Calculated properties

C18H12N2S2 (space group C2); GLLB-SC; calculated band gap 4.27 eV
CoPd2Sb8 (space group P-1); LDA; calculated band gap 0.00 eV
delta′-NbN (space group P6_3/mmc), -1.5% uniaxial strain along [11-20]; rev-vdW-DF2; calculated band gap 0.00 eV; vs measured: unstrained NbN (δ, cubic, Fm-3m): band gap = 0 eV (a metal, no gap)
In2Al2Ga2Te5Se (space group Cm); GLLB-SC; calculated band gap 1.81 eV